Q: What does PBEsol give for CrMn3MoV (space group I4/mmm) (remark: doubtful: the cell and its end members may not have kept one structure)?
A: The energy of mixing from VCr2Mn3 and VMo2Mn3 in the P4/mmm structure is 16.99 meV/atom.